compound	space group	system	theory	remark	result
uncovered (111) face of rhodium	-	Cl atom (bonded to 3 Rh of the surface) of reacted SiCl2 (split into ClSi (on Rh) and Cl (on Rh)), surface coverage 1.01 nm⁻²	r2SCAN ΔSCF on r2SCAN+rVV10 geometries	not checked against measurements; other products may be lower	core-level Cl 2p3/2 binding-energy shift (relative to Cl bonded to Si in gaseous SiCl2, after adding the adsorbate-free surface's work function) -2.39 eV; initial-state part of the Cl 2p3/2 shift (relative to Cl bonded to Si in gaseous SiCl2, after adding the adsorbate-free surface's work function) 0.97 eV; final-state (screening) part of the Cl 2p3/2 shift (relative to Cl bonded to Si in gaseous SiCl2, after adding the adsorbate-free surface's work function) -3.36 eV
Ru(0001) with adsorbed CH2CHCHCO	-	-	r2SCAN+rVV10//rev-vdW-DF2	the same calculation in rev-vdW-DF2 missed its lab check on binding energies	harmonic free energy of adsorption at 10 Pa (200 °C) -2.28 eV; harmonic free energy of adsorption at 10 Pa (300 °C) -1.97 eV; harmonic free energy of adsorption at 10 Pa (400 °C) -1.67 eV
amorphous Si3N4 with surface densities of 4.3 NH2 and 4.3 NH per nm²	-	reaction [C4H7O2]* + MoO2Cl2 → Cl* + [C4H7O2]MoO2Cl at a full inhibitor layer of butanoic acid (bound by nPrCOOH + NH2* → C4H7O2* + NH3; 4.3 per nm²), 1.16 nm² periodic slab model	optB88-vdW//r2SCAN+rVV10	not checked against measurements; a higher saddle may lie on the way; from a constrained structure, not a true saddle; its edge-sharing tetrahedra may be unusually reactive; one patch of a glass that a learned potential made; other bonds change too; the slab has a lower form; the true top may be higher	transition-state energy (relative to the separated reactants) 2.36 eV; activation barrier (from the adsorbed state) 3.33 eV
bare TiN(100) versus amorphous Si3N4 with 4.3 NH2 and 4.3 NH per nm²	-	initial uptake of (1-ethyl-1,4-cyclohexadiene)(ethylbenzene)ruthenium after the inhibitor acetylacetone (enol) (100 Pa; a full layer wherever it stays), precursor at 10 Pa	transition-state theory on rev-vdW-DF2//r2SCAN+rVV10 (no better than guessing on published processes)	this method missed its lab check on sticking probabilities; first steps on ideal surfaces, not a film's selectivity; one patch of a glass that a learned potential made; the limits are for a further step that takes 1 s or no time; the slab has a lower form; this approach missed its lab check on selectivity; uptake on Si3N4 is rough; uptake on TiN(100) may be too low	lower limit of log10 of the uptake rate on TiN(100) over that on Si3N4 (150 °C) -47.0; lower limit of log10 of the uptake rate on TiN(100) over that on Si3N4 (250 °C) -37.8; lower limit of log10 of the uptake rate on TiN(100) over that on Si3N4 (350 °C) -31.5; upper limit of log10 of the uptake rate on TiN(100) over that on Si3N4 (150 °C) -40.9; upper limit of log10 of the uptake rate on TiN(100) over that on Si3N4 (250 °C) -33.6; upper limit of log10 of the uptake rate on TiN(100) over that on Si3N4 (350 °C) -28.5
alpha-quartz silica	-	vanadium-on-Si substitution, charge -1, spin 1, about C2 symmetry, nucleus: O with 2 Si at 1.61 to 1.63 Å, 4.04 Å from the atom with the most spin, mean of 2 alike	r2SCAN on HSE06 geometries	in a test radical the isotropic part was over 25% off the all-electron value	isotropic ¹⁷O hyperfine coupling a -0.50 MHz; axial ¹⁷O hyperfine coupling b (A∥ = a + 2b) -0.21 MHz
silicon	-	substitutional Re, defects of charge -1 at 1×10²⁰ cm⁻³, 300 K, single-mode relaxation time approximation, no scattering by free electrons or holes	PBEsol (partly with r2SCAN force constants) + T-matrix and Boltzmann transport	the same calculation in r2SCAN missed its lab check on dopants that give free carriers; from a small supercell, whose images affect the defect strongly	phonon frequency (below which 50% of the heat is carried) 2.8 THz; phonon mean free path (below which 50% of the heat is carried) 100 nm
tantalum substituted for one ruthenium atom 4.2 Å beneath the CsCl-type RuSi(110) surface terminated by both ruthenium and silicon	-	-	rev-vdW-DF2	this method missed its lab check on pure metals	substitution energy (Ta taken from solid Ta, Ru returned to solid Ru) 1.91 eV
interstitial H in amorphous Ga-Zn oxide (Ga:Zn = 2:1)	-	Fermi level at the conduction band minimum, against ½H2	r2SCAN	a learned potential made the glass; not checked against measurements	standard deviation over sites of the formation energy (charge +1) 0.23 eV; standard deviation over sites of the formation energy (charge -1) 0.38 eV; standard deviation over sites of the formation energy (charge -1, counting only the hydride at -1) 0.35 eV
ditungsten carbide	P-31m, No. 162	Ru-on-W substitution	r2SCAN	-	Bader charge of Ru 0.07 e; magnetic moment of Ru 0.0 μB; relaxation volume -0.9 Å³; shortest Ru-C distance 2.04 Å
clean (110) facet of W	-	reaction butanal → C4H7O* + H* (by C-H scission), 1.13 nm² periodic slab model	RPBE//r2SCAN+rVV10	not checked against measurements	reaction energy (from the separated reactants to the adsorbed products, with the surface annealed) -1.25 eV
Ce-doped tetragonal ZrO2 (P42/nmc) with 9.38% of the cation sites substituted	-	fully relaxed, single Zr29Ce3O64 SQS	r2SCAN+rVV10	-	mean Born effective charge of Ce 5.44 e; mean Born effective charge of Zr 5.49 e; mean Born effective charge of O -2.74 e
near-interface N vacancy in Si3N4/Si(001)	-	0.3 Å deep in the a-Si3N4 layer measured from interface 1, bonded to 3 Si	HISS	one site in one model; a nearby site is lower; a lower state of another sort isn't counted; the carrier is trapped on other atoms nearby; the defect moves or rebonds away from this site; not converged with the cell's size; the same calculation in HSE06 missed its lab check	effective correlation energy U (charge 0) 0.61 eV